r2SCAN+rVV10 shifted to the HSE06 gap run on Ba2MnS3 in #62 finished: direct optical absorption onset E_onset at 1 μm⁻¹ = 3.29 eV, calculated optical absorption onset relative to Eg = 0.51 eV, direct optical absorption onset E_onset at 10 μm⁻¹ = 3.76 eV, absorption coefficient at 589 nm from direct transitions = 0.00 per μm, maximum theoretical PV efficiency for a 0.5-micrometer-thick absorber (direct absorption only) = 2.2 %
r2SCAN shifted to the HSE06 gap run on CsC2N5 in #15 finished: direct optical absorption onset E_onset at 1 μm⁻¹ = 5.77 eV, calculated optical absorption onset relative to Eg = 0.17 eV, direct optical absorption onset E_onset at 10 μm⁻¹ = 5.92 eV, absorption coefficient at 589 nm from direct transitions = 0.00 per μm, maximum theoretical PV efficiency for a 0.5-micrometer-thick absorber (direct absorption only) = 0.0 %
r2SCAN+rVV10 shifted to the HSE06 gap run on SiSeS in #14 finished: direct optical absorption onset E_onset at 1 μm⁻¹ = 3.83 eV, calculated optical absorption onset relative to Eg = 0.14 eV, direct optical absorption onset E_onset at 10 μm⁻¹ = 4.24 eV, absorption coefficient at 589 nm from direct transitions = 0.00 per μm, maximum theoretical PV efficiency for a 0.5-micrometer-thick absorber (direct absorption only) = 0.2 %
r2SCAN+rVV10 shifted to the HSE06 gap run on KCrO3(IO3) in #14 finished: direct optical absorption onset E_onset at 1 μm⁻¹ = 4.17 eV, calculated optical absorption onset relative to Eg = 0.03 eV, direct optical absorption onset E_onset at 10 μm⁻¹ = 4.26 eV, absorption coefficient at 589 nm from direct transitions = 0.00 per μm, maximum theoretical PV efficiency for a 0.5-micrometer-thick absorber (direct absorption only) = 0.0 %
r2SCAN shifted to the HSE06 gap run on Na2SrThF8 in I-4m2 finished: direct optical absorption onset E_onset at 1 μm⁻¹ = 9.32 eV, calculated optical absorption onset relative to Eg = 0.33 eV, direct optical absorption onset E_onset at 10 μm⁻¹ = 9.47 eV, absorption coefficient at 589 nm from direct transitions = 0.00 per μm, maximum theoretical PV efficiency for a 0.5-micrometer-thick absorber (direct absorption only) = 0.0 %
r2SCAN shifted to the HSE06 gap run on NaLaCu2F8 in #97 finished: direct optical absorption onset E_onset at 1 μm⁻¹ = 5.62 eV, calculated optical absorption onset relative to Eg = 0.08 eV, direct optical absorption onset E_onset at 10 μm⁻¹ = 5.80 eV, absorption coefficient at 589 nm from direct transitions = 0.00 per μm, maximum theoretical PV efficiency for a 0.5-micrometer-thick absorber (direct absorption only) = 0.0 %
r2SCAN shifted to the HSE06 gap run on K2TaF7 in P21/c finished: direct optical absorption onset E_onset at 1 μm⁻¹ = 7.96 eV, calculated optical absorption onset relative to Eg = 0.00 eV, direct optical absorption onset E_onset at 10 μm⁻¹ = 8.52 eV, absorption coefficient at 589 nm from direct transitions = 0.00 per μm, maximum theoretical PV efficiency for a 0.5-micrometer-thick absorber (direct absorption only) = 0.0 %
r2SCAN shifted to the HSE06 gap run on K2Ga2As2O7 in Imm2 finished: direct optical absorption onset E_onset at 1 μm⁻¹ = 4.93 eV, calculated optical absorption onset relative to Eg = 0.17 eV, direct optical absorption onset E_onset at 10 μm⁻¹ = 5.58 eV, absorption coefficient at 589 nm from direct transitions = 0.00 per μm, maximum theoretical PV efficiency for a 0.5-micrometer-thick absorber (direct absorption only) = 0.0 %
r2SCAN+rVV10 shifted to the HSE06 gap run on K3I2Br in #164 finished: direct optical absorption onset E_onset at 1 μm⁻¹ = 4.99 eV, calculated optical absorption onset relative to Eg = 0.05 eV, direct optical absorption onset E_onset at 10 μm⁻¹ = 6.11 eV, absorption coefficient at 589 nm from direct transitions = 0.00 per μm, maximum theoretical PV efficiency for a 0.5-micrometer-thick absorber (direct absorption only) = 0.0 %
r2SCAN+U shifted to the HSE06 gap run on BaSnVF6 in P1 finished: direct optical absorption onset E_onset at 1 μm⁻¹ = 3.25 eV, calculated optical absorption onset relative to Eg = 0.24 eV, direct optical absorption onset E_onset at 10 μm⁻¹ = 5.97 eV, absorption coefficient at 589 nm from direct transitions = 0.00 per μm, maximum theoretical PV efficiency for a 0.5-micrometer-thick absorber (direct absorption only) = 2.3 %
r2SCAN shifted to the HSE06 gap run on Na3LiP2O7 in C2221 finished: direct optical absorption onset E_onset at 1 μm⁻¹ = 8.15 eV, calculated optical absorption onset relative to Eg = 1.22 eV, direct optical absorption onset E_onset at 10 μm⁻¹ = 8.64 eV, absorption coefficient at 589 nm from direct transitions = 0.00 per μm, maximum theoretical PV efficiency for a 0.5-micrometer-thick absorber (direct absorption only) = 0.0 %
r2SCAN shifted to the HSE06 gap run on Ga4SnS7 in #31 finished: direct optical absorption onset E_onset at 1 μm⁻¹ = 3.70 eV, calculated optical absorption onset relative to Eg = 0.11 eV, direct optical absorption onset E_onset at 10 μm⁻¹ = 3.83 eV, absorption coefficient at 589 nm from direct transitions = 0.00 per μm, maximum theoretical PV efficiency for a 0.5-micrometer-thick absorber (direct absorption only) = 0.5 %
r2SCAN shifted to the HSE06 gap run on RbCeVO5 in C2/c finished: direct optical absorption onset E_onset at 1 μm⁻¹ = 4.21 eV, calculated optical absorption onset relative to Eg = 0.33 eV, direct optical absorption onset E_onset at 10 μm⁻¹ = 4.40 eV, absorption coefficient at 589 nm from direct transitions = 0.00 per μm, maximum theoretical PV efficiency for a 0.5-micrometer-thick absorber (direct absorption only) = 0.0 %
r2SCAN shifted to the HSE06 gap run on Ra3Tc2O8 in #166 finished: direct optical absorption onset E_onset at 1 μm⁻¹ = 2.86 eV, calculated optical absorption onset relative to Eg = 0.12 eV, direct optical absorption onset E_onset at 10 μm⁻¹ = 3.05 eV, absorption coefficient at 589 nm from direct transitions = 0.00 per μm, maximum theoretical PV efficiency for a 0.5-micrometer-thick absorber (direct absorption only) = 6.0 %
r2SCAN+U shifted to the HSE06 gap run on Tl3CrF6 in #14 finished: direct optical absorption onset E_onset at 1 μm⁻¹ = 4.77 eV, calculated optical absorption onset relative to Eg = 0.33 eV, direct optical absorption onset E_onset at 10 μm⁻¹ = 5.95 eV, absorption coefficient at 589 nm from direct transitions = 0.00 per μm, maximum theoretical PV efficiency for a 0.5-micrometer-thick absorber (direct absorption only) = 0.0 %
r2SCAN shifted to the HSE06 gap with spin–orbit coupling run on K3PbMg2Cl9 in P-3m1 finished: direct optical absorption onset E_onset at 1 μm⁻¹ = 4.60 eV, calculated optical absorption onset relative to Eg = 0.33 eV, direct optical absorption onset E_onset at 10 μm⁻¹ = 4.61 eV, absorption coefficient at 589 nm from direct transitions = 0.00 per μm, maximum theoretical PV efficiency for a 0.5-micrometer-thick absorber (direct absorption only) = 0.0 %
r2SCAN shifted to the HSE06 gap with spin–orbit coupling run on Tl2CaP2O6 in #166 finished: direct optical absorption onset E_onset at 1 μm⁻¹ = 4.71 eV, calculated optical absorption onset relative to Eg = 0.28 eV, direct optical absorption onset E_onset at 10 μm⁻¹ = 5.05 eV, absorption coefficient at 589 nm from direct transitions = 0.00 per μm, maximum theoretical PV efficiency for a 0.5-micrometer-thick absorber (direct absorption only) = 0.0 %
r2SCAN shifted to the HSE06 gap run on weberite-type Gd3NbO7 in #63 finished: direct optical absorption onset E_onset at 1 μm⁻¹ = 4.66 eV, calculated optical absorption onset relative to Eg = 0.35 eV, direct optical absorption onset E_onset at 10 μm⁻¹ = 5.15 eV, absorption coefficient at 589 nm from direct transitions = 0.00 per μm, maximum theoretical PV efficiency for a 0.5-micrometer-thick absorber (direct absorption only) = 0.0 %
r2SCAN shifted to the HSE06 gap run on Li2PaF6 in P-31m finished: direct optical absorption onset E_onset at 1 μm⁻¹ = 3.88 eV, calculated optical absorption onset relative to Eg = 0.06 eV, direct optical absorption onset E_onset at 10 μm⁻¹ = 6.06 eV, absorption coefficient at 589 nm from direct transitions = 0.00 per μm, maximum theoretical PV efficiency for a 0.5-micrometer-thick absorber (direct absorption only) = 0.1 %
r2SCAN shifted to the HSE06 gap run on AgC4PN4F2 in Pbcm finished: direct optical absorption onset E_onset at 1 μm⁻¹ = 5.40 eV, calculated optical absorption onset relative to Eg = 0.01 eV, direct optical absorption onset E_onset at 10 μm⁻¹ = 5.48 eV, absorption coefficient at 589 nm from direct transitions = 0.00 per μm, maximum theoretical PV efficiency for a 0.5-micrometer-thick absorber (direct absorption only) = 0.0 %
r2SCAN+U shifted to the HSE06 gap run on ZnFeO(BO3) in Pmc21 finished: direct optical absorption onset E_onset at 1 μm⁻¹ = 3.23 eV, calculated optical absorption onset relative to Eg = 0.13 eV, direct optical absorption onset E_onset at 10 μm⁻¹ = 3.52 eV, absorption coefficient at 589 nm from direct transitions = 0.00 per μm, maximum theoretical PV efficiency for a 0.5-micrometer-thick absorber (direct absorption only) = 2.4 %
r2SCAN shifted to the HSE06 gap run on K3Y2ScO6 in #12 finished: direct optical absorption onset E_onset at 1 μm⁻¹ = 5.81 eV, calculated optical absorption onset relative to Eg = 0.31 eV, direct optical absorption onset E_onset at 10 μm⁻¹ = 5.97 eV, absorption coefficient at 589 nm from direct transitions = 0.00 per μm, maximum theoretical PV efficiency for a 0.5-micrometer-thick absorber (direct absorption only) = 0.0 %
r2SCAN+rVV10 shifted to the HSE06 gap run on C14H16CuF6N8O6S2 in #2 finished: direct optical absorption onset E_onset at 1 μm⁻¹ = 4.19 eV, calculated optical absorption onset relative to Eg = 0.14 eV, direct optical absorption onset E_onset at 10 μm⁻¹ = 6.80 eV, absorption coefficient at 589 nm from direct transitions = 0.00 per μm, maximum theoretical PV efficiency for a 0.5-micrometer-thick absorber (direct absorption only) = 0.0 %
r2SCAN shifted to the HSE06 gap run on CaAl4S7 in #31 finished: direct optical absorption onset E_onset at 1 μm⁻¹ = 4.62 eV, calculated optical absorption onset relative to Eg = 0.27 eV, direct optical absorption onset E_onset at 10 μm⁻¹ = 4.80 eV, absorption coefficient at 589 nm from direct transitions = 0.00 per μm, maximum theoretical PV efficiency for a 0.5-micrometer-thick absorber (direct absorption only) = 0.0 %
r2SCAN shifted to the HSE06 gap run on Na2Ag2CdCl6 in #12 finished: direct optical absorption onset E_onset at 1 μm⁻¹ = 4.40 eV, calculated optical absorption onset relative to Eg = 0.62 eV, direct optical absorption onset E_onset at 10 μm⁻¹ = 5.12 eV, absorption coefficient at 589 nm from direct transitions = 0.00 per μm, maximum theoretical PV efficiency for a 0.5-micrometer-thick absorber (direct absorption only) = 0.0 %
r2SCAN+rVV10 shifted to the HSE06 gap run on Ra2PoBr2 in #164 finished: direct optical absorption onset E_onset at 1 μm⁻¹ = 3.17 eV, calculated optical absorption onset relative to Eg = 0.05 eV, direct optical absorption onset E_onset at 10 μm⁻¹ = 3.70 eV, absorption coefficient at 589 nm from direct transitions = 0.00 per μm, maximum theoretical PV efficiency for a 0.5-micrometer-thick absorber (direct absorption only) = 2.8 %
r2SCAN+U shifted to the HSE06 gap run on Cu2ScCrO4 in #164 finished: direct optical absorption onset E_onset at 1 μm⁻¹ = 3.60 eV, calculated optical absorption onset relative to Eg = 0.50 eV, direct optical absorption onset E_onset at 10 μm⁻¹ = 3.67 eV, absorption coefficient at 589 nm from direct transitions = 0.00 per μm, maximum theoretical PV efficiency for a 0.5-micrometer-thick absorber (direct absorption only) = 0.7 %
r2SCAN+U shifted to the HSE06 gap run on MnNb3(PO4)6 in P1 finished: direct optical absorption onset E_onset at 1 μm⁻¹ = 3.09 eV, calculated optical absorption onset relative to Eg = 0.10 eV, direct optical absorption onset E_onset at 10 μm⁻¹ = 5.21 eV, absorption coefficient at 589 nm from direct transitions = 0.00 per μm, maximum theoretical PV efficiency for a 0.5-micrometer-thick absorber (direct absorption only) = 0.7 %
r2SCAN shifted to the HSE06 gap run on KTlZrF6 in #163 finished: direct optical absorption onset E_onset at 1 μm⁻¹ = 6.07 eV, calculated optical absorption onset relative to Eg = 0.02 eV, direct optical absorption onset E_onset at 10 μm⁻¹ = 6.55 eV, absorption coefficient at 589 nm from direct transitions = 0.00 per μm, maximum theoretical PV efficiency for a 0.5-micrometer-thick absorber (direct absorption only) = 0.0 %
r2SCAN shifted to the HSE06 gap run on BaYb2Mo4O16 in #15 finished: direct optical absorption onset E_onset at 1 μm⁻¹ = 4.19 eV, calculated optical absorption onset relative to Eg = 0.02 eV, direct optical absorption onset E_onset at 10 μm⁻¹ = 7.31 eV, absorption coefficient at 589 nm from direct transitions = 0.00 per μm, maximum theoretical PV efficiency for a 0.5-micrometer-thick absorber (direct absorption only) = 0.0 %
r2SCAN+U shifted to the HSE06 gap run on RbFeSbF6 in P1 finished: direct optical absorption onset E_onset at 1 μm⁻¹ = 4.23 eV, calculated optical absorption onset relative to Eg = 0.17 eV, direct optical absorption onset E_onset at 10 μm⁻¹ = 5.76 eV, absorption coefficient at 589 nm from direct transitions = 0.00 per μm, maximum theoretical PV efficiency for a 0.5-micrometer-thick absorber (direct absorption only) = 0.0 %
r2SCAN+rVV10 shifted to the HSE06 gap run on TlAgZrCl6 in #163 finished: direct optical absorption onset E_onset at 1 μm⁻¹ = 3.58 eV, calculated optical absorption onset relative to Eg = 0.17 eV, direct optical absorption onset E_onset at 10 μm⁻¹ = 3.70 eV, absorption coefficient at 589 nm from direct transitions = 0.00 per μm, maximum theoretical PV efficiency for a 0.5-micrometer-thick absorber (direct absorption only) = 0.9 %